formula	symmetry	functional	remark	result
Ag2LiF6	P321	DFT-PBE	-	density of states within about 0.2 eV of the Fermi level 0.451 states/eV per atom
Ti3TaSi4	Pm	DFT-PBEsol	-	density of states within about 0.2 eV of the Fermi level 0.476 states/eV per atom
1T-RhTe2	-	DFT-PBEsol	-	density of states within about 0.2 eV of the Fermi level 0.531 states/eV per atom; mean Fermi velocity 6.496 10⁵ m/s
AlAgPtIr	P4mm	DFT-PBE	-	density of states within about 0.2 eV of the Fermi level 0.663 states/eV per atom; mean Fermi velocity 4.667 10⁵ m/s; shear modulus (Hill average) 54.71 GPa; Young's modulus (Hill average) 147.6 GPa; elastic constant C11 283.1 GPa; elastic constant C12 80.34 GPa
TiCoCuAl	P4mm	DFT-r2SCAN	-	density of states within about 0.2 eV of the Fermi level 0.642 states/eV per atom; mean Fermi velocity 3.092 10⁵ m/s
Mn2SeTe	P-6m2	rev-vdW-DF2	doubtful	density of states within about 0.2 eV of the Fermi level 0.124 states/eV per atom
VSiC2	P3m1	DFT-PBEsol	-	density of states within about 0.2 eV of the Fermi level 0.238 states/eV per atom
CuPbRb2Br6	Fm-3m	DFT-PBEsol	doubtful	density of states within about 0.2 eV of the Fermi level 0.198 states/eV per atom